First-principles data

* O interstitial near the SiO2/Si3N4 interface, z = 1.9 Å into a-SiO2 (z = 0 at interface 1), nearest bonded atoms 2 Si at q = +2 and 2 Si at q = -2: HSE06 (remark: one site in one model; includes a wider rearrangement of the stack; the defect moves or rebonds away from this site; not converged with the cell's size; this method missed its lab check; includes rebonding) charge transition level above the a-Si3N4 VBM for 0 → +1, at the fixed geometry of the initial charge state -0.28 eV, relaxation energy after the vertical transition from charge 0 to +1 1.11 eV, mass-weighted atomic displacement on charge capture or emission, ΔQ (+1/0) 13.0 amu^½ Å